Calculated properties

PET-MAD, on structures that it relaxed and DFT didn't predicts that the (110) surface of WRu3Si2 [P4/mmm] (remark: on (110), with the saddle 0.32 eV below the gas) has an energy barrier for dissociating gaseous H2 on the surface from a machine learning force field (MLFF), with structures optimised by the same model of 0.00 eV. PET-MAD, on structures that it relaxed and DFT didn't gives a (10-11)-oriented rhombohedral AuIn4Pt2 surface [R-3m] (remark: on (10−11), next to Pt) an energy barrier for dissociating gaseous H2 on the surface from a machine learning force field (MLFF), with structures optimised by the same model of 0.346 eV and an energy of the H2 dissociation transition state, optimised and evaluated with a machine-learned interatomic potential of 0.35 eV.